Calculated properties

Within r²SCAN, barium nickelate (space group P63cm) is found to have a net magnetization of 0.0 μB/atom.
ReNa4O5 (space group P-1) was studied in r²SCAN, where its mass per unit volume equals 5.13 g/cc, its E_hull (compound itself excluded from the hull) equals 36 meV per atom and its cohesive energy Ec equals 4.46 eV/atom.
AlB2-type TiB2 (space group P6/mmm) was studied in r²SCAN, where its net magnetization equals 0.0 μB/atom.
Zn4GeTe5 (space group P3m1) was studied in HSE, where its calculated band gap equals 1.6 eV.
AlGaTeSe (space group P63mc) (carriers: holes) was studied in a thermal average over PBEsol's bands (fitted to HSE06's, with spin-orbit coupling), where its conductivity effective mass of holes from the HSE06 band structure equals 0.398 m_0.
Zn2MgNF3 (space group P4/mmm) was studied in HSE, where its calculated min. direct gap equals 4.40 eV.
Within GGA-PBEsol, Ga3ZnKP4 (space group P3m1) is found to have a net magnetization of 0.0 μB/atom.
ordered Ga0.5Al0.5Bi (space group I-42d) was studied in r2SCAN+rVV10, where its net magnetization equals 0.0 μB/atom.
SnGeSi4 (space group P-3m1) was studied in r²SCAN, where its G-modulus equals 55 GPa and its modulus of elasticity equals 133 GPa.
The (0001) surface plane of W2Si3O12 (space group P321) was studied in r²SCAN, where its ionisation energy equals 9.2 eV.
Ni2AlTe (space group P4/nmm) was studied in r2SCAN+rVV10, where its ΔEf equals -0.4 eV/atom.
CuAgSb2Se4 (space group C2/c) was studied in r²SCAN, where its volume equals 26 Å³/atom.